Calculated properties

compound  symmetry  theory  calculated least direct gap [eV]  density [g/cm³]  energy above competing phases [meV/atom]
ilmenite-type zinc metagermanate  R-3  HSE06  4.64  6.25  37